Ca2Pt3CuAl4 in P-4m2, neutral Al antisite on the Pt site (Al_Pt) (4-fold site), 30-atom cell, chemical potentials of the pure elements by MACE-MPA-0 (machine-learned potential) => ΔE_f 1.85 eV